Calculations on the reaction Al(iBu)3 → Al(iBu)2* + iBu* (Al(iBu)3 = triisobutylaluminium) on bare W(110) (1.48 nm² cell, gas at 10 Pa) with transition-state theory on optB88-vdW//r²SCAN+rVV10 (remark: r2SCAN+rVV10 missed its lab check on sticking probabilities) yield a log10 of the reverse rate constant in s⁻¹ at 250 °C of 6.9 and a log10 γ (γ = reaction probability per collision) at 250 °C of 0.0. Calculations on the reaction O-H* + Hf(NMe2)4 → O-Hf(NMe2)3* + HNMe2 (Hf(NMe2)4 = tetrakis(dimethylamido)hafnium) at a full inhibitor layer of 3-hexyne (bound by hexyne + H* → C6H11*; 2.5 per nm²) on amorphous HfO₂ with 6.7×10¹⁴ OH/cm² (supercell area 1.19 nm², p_gas = 10 Pa) with transition-state theory on rev-vdW-DF2//r²SCAN+rVV10 (remark: not checked against measurements; a surface atom is drawn up, over an unknown barrier; an unconfirmed saddle; one patch of a glass that a learned potential made; the top may be a constrained point on the way into the layer; with estimated vibrations) yield a log10 of the rate constant from the adsorbed state in s⁻¹ at 250 °C of -5.8. With r2SCAN meta-GGA, we obtain for an N DB with three Ga back bonds near the Al₂O₃/(0001) GaN interface (1.0 Å into the GaN from interface 2, the N face, (000-1), of GaN against Al2O3, total charge +1, reaction: among the atoms of N-H + H on an anion, a step that breaks N-H, O-H, Al-O, Al-O and Al-O and forms N-H, O-Al and O-H) (remark: one path at one site in one model; a more direct path may be much lower; more than one step, with one saddle converged; the reactants have a lower arrangement; only H's modes are counted; not checked against measurements) a change in forward barrier height due to zero-point energy, for hydrogen of -0.153 eV, a zero-point energy of the transition state minus that of the reactant state, with deuterium of -0.109 eV, a zero-point energy correction to the reverse barrier for hydrogen of -0.156 eV, a zero-point energy correction to the reverse barrier for deuterium of -0.111 eV, a zero-point energy contribution to ΔE of reaction, with hydrogen of 0.003 eV and a zero-point energy correction to the reaction energy, with deuterium of 0.002 eV. With r²SCAN+rVV10, we obtain for a polar Pca2_1 Hf₀.₅Zr₀.₅O₂(001) slab between two IrAl(110) electrodes held at the same potential (8 cation planes thick, ordered alloy, CsCl-type IrAl strained to fit the film, abrupt single-domain model, polarization counted from cubic fluorite, polarized from bottom to top, with one O moved from the film's outermost layer into the electrode at the bottom interface, one per 79 Å², neutral cell) (remark: not checked against measurements) a defect-induced Bader electron gain of the bottom electrode's own atoms of -0.43, a defect-to-top-electrode electron transfer (Bader, electrode atoms only) of 0.04, a Bader charge of the moved O of -1.42 e and a depth of the moved O past the electrode's first metal plane of 0.75 Å.